First-principles data

formula, space group, case, theory, remark, result
alpha-quartz silicon dioxide, -, "S-Na pair (S_{O}–Na_{i}), charge -1, atom: Na with 7 O at 2.29 to 2.96 Å, 1 S at 2.54 Å and 2 Si at 2.94 to 2.96 Å, part of the defect", HSE06 ΔSCF on r2SCAN geometries, "such values missed their lab check, which had only other elements", Na 1s core-level shift with respect to the sodium interstitial in the +1 charge state -2.21 eV
SiClI2(a) → SiClI(a) + I(a) on NiSi(111)-Ni/Si, -, -, RPBE//rev-vdW-DF2, -, "forward barrier Ea,fwd, referenced to the adsorbed reactant 0.11 eV"
cubic copper (Cu), "Fm-3m, cubic", "Rh_Cu-O_i pair, supercell of 108 sites, pair distance 4.06 Å, 1 shared host neighbour, O with 6 neighbouring Cu", DFT-r2SCAN, -, shortest O-Cu interatomic distance 1.96 angstrom
polar orthorhombic (Pca21) ZrO2 with Y on 6.25% of the cation sites and Nb on 6.25% of the cation sites, -, "film orientation (001), -2% biaxial strain, Zr28Y2Nb2O64 simulation cell, one quasi-random structure", r2SCAN+rVV10, -, mean Born effective charge on Y atoms 4.05 e; mean Born effective charge on Zr atoms 5.40 e; mean Born effective charge on Nb atoms 6.28 e; mean Born effective charge on O atoms -2.68 e
a-GaZnO (Ga:Zn = 1:2), -, "O atom (bonded to 3 Zn; 3.28 Å from the defect) at interstitial H (charge -1; as H on metal; nearest metals Zn at 1.7 Å, Zn at 1.7 Å, Zn at 2.8 Å, Ga at 2.8 Å and Zn at 3.1 Å)", DFT-r2SCAN, "not checked against measurements; a learned potential made the glass; usually not the lowest form at this charge; without the cell's charged background, about 0.2 eV higher per unit of positive charge; with the core hole its sign may differ", initial-state oxygen 1s core-electron binding energy minus its mean value in the film without defects -0.71 eV; defect-induced initial-state shift in the O 1s binding energy of the same atom -0.07 eV
clean W(110), -, "reaction AcOH → OAc* + H* (by O-H scission; AcOH = acetic acid), 1.13 nm² surface unit cell", r2SCAN+rVV10, this method missed its lab check on barriers, apparent barrier (transition state vs. separated reactants) -1.13 eV
Si(001)-(2×1) surface covered with adsorbed hydrogen, -, "band of the antisymmetric stretch of H bonded to two Si (one mode per cell) at the reacting site after the step H* + H* → H2(g) (with both atoms from the first of two neighbouring top atoms that aren't dimerised (SiH-H and SiH-H); each site atom also has an outer H), 2.4 nm² supercell", DFT-PBEsol, "not checked against measurements; the product may have lower forms; rough, from few k-points", IR intensity per cell summed over both in-plane directions 920 km/mol
amorphous Si3N4 with areal densities of 4.3 × 10¹⁴ NH2/cm² and 4.3 × 10¹⁴ NH/cm², -, "Cl atom (bonded to B; one of 3 alike) of intact adsorbed BCl3, adsorbed at an areal density of 0.86/nm²", PBEsol ΔSCF on r2SCAN+rVV10 geometries, "its lab check passed, but had no case like this; one small patch, and a learned potential made the glass; the surface is metastable, as it has a lower form", chlorine 2p3/2 ionisation energy referred to the adsorbate-free surface's vacuum level after calibration against a single measured line 202.89 eV